compound	system	functional	remark	result
the gas-phase dissociative ionization e⁻ + W(CO)5(CNMe) → W(CO)4(CNMe) + CO⁺ + 2 e⁻	CNMe: methyl isocyanide	PBE0-D3(BJ)//ωB97X-D3(BJ)	not checked against measurements	0 K thermochemical limit for the reaction 16.03 eV
slab model of the orthorhombic Pca21 ZrO2 (001) surface (free-standing, 6 cation layers)	polar axis c, with 1 NH3 taken up on each face per 27 Å² cell, faces named by its polarization as cut	one-shot HSE06 on r2SCAN+rVV10 orbitals and geometries	not checked against measurements; the film left that phase as it relaxed, and what it became depends on the search; rough, as the bare film leaves this phase	total-energy change on adsorption per NH3 added to the pristine slab (negative if stabilizing) -1.145 eV